Simulation summary

According to ωB97M-V//ωB97X-D3(BJ), the removal of CO from gaseous Ni(CO)3(NH3) to leave Ni(CO)2(NH3) (remark: not checked against measurements) has a ΔE_diss(0 K) of 0.94 eV. At the ωB97M-V//ωB97X-D3(BJ) level, the gas-phase dissociation LaCl2(OMe) → LaCl(OMe) + Cl (remark: not checked against measurements) shows a ΔE_diss(0 K) of 5.41 eV. According to CCSD(T)//ωB97X-D3(BJ), the gas-phase dissociation Si(O)H → SiO + H (remark: not checked against measurements) has a ΔE_diss(0 K) of 0.89 eV. At the PBE0-D3(BJ)//ωB97X-D3(BJ) level, the gas-phase dissociation SiMe2(OSiH3) → SiMe(OSiH3) + CH3 (remark: not checked against measurements) shows a ΔE_diss(0 K) of 2.46 eV.